HgTi2Se4 [C2/m, No. 12]; r2SCAN+rVV10; DOS(EF) (with SOC) 0.18 per eV per atom
HfCrMn [Imma, No. 74]; DFT (r2SCAN); DOS(EF) (with SOC) 0.77 per eV per atom; cohesive energy including spin-orbit coupling 4.31 eV/atom
Hf2Zr3Rh2 [C2/m, No. 12]; DFT (r2SCAN); DOS(EF) (with SOC) 1.18 per eV per atom; cohesive energy including spin-orbit coupling 6.09 eV/atom
PdPt5Sb2 [Pbam]; DFT (r2SCAN); DOS(EF) (with SOC) 0.49 per eV per atom
MnPd15Sb4 [P4/mmm]; DFT (r2SCAN); DOS(EF) (with SOC) 0.41 per eV per atom
BiIr4S8 [C2/m, No. 12]; DFT (r2SCAN); DOS(EF) (with SOC) 0.05 per eV per atom
Sc3Ru2PdSn3 [P-62m, No. 189]; DFT (r2SCAN); DOS(EF) (with SOC) 0.73 per eV per atom
BiMnIn2Se6 [C2/c, No. 15]; r2SCAN+rVV10; DOS(EF) (with SOC) 0.14 per eV per atom
PtAg3 [P-6m2, No. 187]; DFT (r2SCAN); DOS(EF) (with SOC) 0.34 per eV per atom
TaRu3 [P63/mmc]; DFT (r2SCAN); DOS(EF) (with SOC) 1.22 per eV per atom; cohesive energy including spin-orbit coupling 6.65 eV/atom
Sr3Ca2Au [Immm]; DFT (r2SCAN); DOS(EF) (with SOC) 0.82 per eV per atom
Ca3Au2Pb [P4/mmm, No. 123]; DFT (r2SCAN); DOS(EF) (with SOC) 0.46 per eV per atom
MgTi2Ir2 [P4/mbm, No. 127]; DFT (r2SCAN); DOS(EF) (with SOC) 0.63 per eV per atom; cohesive energy including spin-orbit coupling 5.49 eV/atom
K3Np3SnS8 [R-3m, No. 166]; r2SCAN+rVV10; DOS(EF) (with SOC) 0.42 per eV per atom
Sr3Ca4Sn3N2 [Cmmm, No. 65]; DFT (r2SCAN); DOS(EF) (with SOC) 0.11 per eV per atom
VWCr14 [Cmmm]; DFT (r2SCAN); DOS(EF) (with SOC) 0.22 per eV per atom; cohesive energy including spin-orbit coupling 3.78 eV/atom